First-principles data

[PET-OMat-S (machine-learned potential)] Ti2CuGe in P4/mmm, No. 123, -1% biaxial strain in the (001) plane: strain-induced change in total energy = 1.082 meV per atom, mean in-plane normal stress in the tension-positive convention = -1.206 GPa
[PET-OMat-S (machine-learned potential)] ZrIr2Ni in P4/mmm, No. 123 (remark: without LO-TO splitting): ω_max(Γ) = 219 cm⁻¹